First-principles data

Q: What does vdW-DF2 give for PH3 adsorbed on bare W(110) (coverage 0.88 per nm², intact) (remark: at best metastable, as a reacted form is lower in r2SCAN+rVV10)?
A: The shortest interfacial P-W bond, adsorbate P to substrate W is 2.56 angstrom.